{"formula": "a free-standing (101) film of 8 cation layers cut from polar orthorhombic (Pca21) Hf0.5Zr0.5O2", "case": "polar axis c, Hf and Zr in alternate planes, with 1 × (F⁻ added on the positive face and O replaced by F on the negative face) per 37 Å² cell", "xc": "r2SCAN+rVV10", "remark": "not checked against measurements", "layer-resolved ECoN, cation layer 7 from the positive (P+) polar surface": 6.6, "layer-resolved ECoN, cation layer 8 from the positive (P+) polar surface": 5.1}
{"formula": "free-standing (101) slab of polar orthorhombic (Pca21) ZrO2 with 12 cation layers", "case": "polar axis [001], no adsorbates, faces labeled by the initial (as-cut) polarization direction", "xc": "r2SCAN+rVV10", "remark": "not checked against measurements; the film left that phase as it relaxed, and what it became depends on the search", "layer-resolved ECoN, cation layer 7 from the positive (P+) polar surface": 6.6, "layer-resolved ECoN, cation layer 8 from the positive (P+) polar surface": 6.6, "layer-resolved ECoN, cation layer 9 from the positive (P+) polar surface": 6.4, "layer-resolved ECoN, cation layer 10 from the positive (P+) polar surface": 6.4, "layer-resolved ECoN, cation layer 11 from the positive (P+) polar surface": 5.9, "layer-resolved ECoN, cation layer 12 from the positive (P+) polar surface": 5.2}